When one NH3 molecule in TiSi2O6 in non-crystalline form (static, min.-energy site, 1 cell, d(center–nearest atom) = 2.28 Å in pristine glass, min. contact d(N···Si) = 1.95 Å) is calculated with r2SCAN+rVV10 (remark: a learned potential made the glass), the net charge of the molecule from Bader analysis is 0.05 e, the maximum intramolecular bond distance is 1.025 Å, the maximum displacement magnitude among the glass matrix atoms is 0.31 Å and the energy cost of deforming the glass is 1.35 eV.
We ran r2SCAN+rVV10 on Si2Cl6 adsorbed on the clean Cu(100) surface (coverage 0.99 × 10¹⁴ cm⁻², molecular state) (remark: at best metastable, as a reacted form is lower in r2SCAN+rVV10) and found that its deformation energy of the substrate is 0.00 eV, its adsorbate deformation energy is 0.08 eV, its interaction term of the adsorption energy, with adsorbate and surface in their deformed geometries is -0.83 eV and its nonlocal dispersion contribution to the adsorption energy is -0.58 eV.
We ran PBEsol on Ba-substituted Pbca Hf0.5Zr0.5O2 (antipolar orthorhombic), Ba/(all cations) = 3.12%, compensating O vacancy site fraction = 1.56% (εxx = εyy = +1% referred to the polar phase's (111) plane, this phase's own lowest-energy orientation, one SQS realization, Zr16Hf15BaO63) (remark: not checked against measurements) and found that its shortest edge length of the pseudo-cubic unit cell is 5.050 Å, its second-longest pseudocubic lattice parameter is 5.110 Å and its pseudocubic long-axis length is 5.281 Å.
When Ca-site-substituted CaTiO3 in the perovskite structure (1 Pb per 8 f.u.) (σ = 0, Pm, pseudocubic axes sorted a ≤ b ≤ c) is calculated with LDA (remark: the same calculation in PBEsol on the r2SCAN+rVV10 structure missed its lab check), the electronic contribution to the permittivity along a is 6.59, the electronic dielectric constant ε∞ along b is 6.58 and the optical dielectric constant along the c axis is 6.53.
We ran r2SCAN on an H atom (neighbours Ga at 1.58 Å (which has 4 O), Ga at 1.74 Å (4 O); nearest O at 2.38 and 2.39 Å) at an O vacancy holding one H (charge -1; as H on metal; the missing O was bonded to 3 Ga; nearest metals Ga at 1.6 Å, Ga at 1.8 Å, Ga at 2.5 Å, Ga at 3.4 Å and Ga at 3.6 Å) in amorphous oxide of In and Ga in the atomic ratio 1:5 (remark: such values missed their lab check, which had only other elements; a learned potential made the glass; metals trap two of the electrons, and in HSE06 such forms are almost never as stable as charge +1) and found that its ²H quadrupolar coupling constant (C_Q) is 0.112 MHz and its EFG tensor asymmetry is 0.04.
We ran r2SCAN on GaP (F-43m) (pure shear stress on the (111) plane in the [1-10] direction) and found that its length of the most stretched Ga–P bond at 0% shear strain is 2.361 Å, its length of the most stretched Ga–P bond at 1.4% shear strain is 2.361 Å, its length of the most stretched Ga–P bond at 3.5% shear strain is 2.362 Å, its length of the most stretched Ga–P bond at 7% shear strain is 2.366 Å, its length of the most stretched Ga–P bond at 10.5% shear strain is 2.372 Å and its length of the most stretched Ga–P bond at 14% shear strain is 2.381 Å.
We ran HSE06 on r2SCAN geometries on an O atom (bonded to 2 In and 2 Zn; 3.16 Å from the defect) at an O vacancy with one H 3.6 Å away (charge -1; as H on metal; the missing O was bonded to 2 In and 2 Zn; the metals nearest to the vacant site are In at 1.8 Å, In at 2.1 Å, Zn at 2.3 Å, Zn at 2.4 Å and In at 3.5 Å) in In-Ga-Zn oxide (amorphous, 1:1:4 metal atomic ratio) (remark: such values missed their lab check; a learned potential made the glass; it may ionize in a larger cell; metals trap two of the electrons, and in HSE06 such forms are almost never as stable as charge +1) and found that its nuclear quadrupole coupling constant C_Q of ¹⁷O is 2.80 MHz.
We ran r2SCAN+rVV10//rev-vdW-DF2 on the dissociative step Si2H6* → 2 SiH3* on the Si-terminated Mo3Si(110) slab precovered to 5.9 I nm⁻² (supercell area of 1.35 nm²) (remark: the same calculation in rev-vdW-DF2 missed its lab check on clean surfaces' barriers; an adsorbed state may be short-lived; the layer rearranges into a higher form than its reference, and a lower one may exist) and found that its reverse activation energy relative to the separately adsorbed products is 1.32 eV.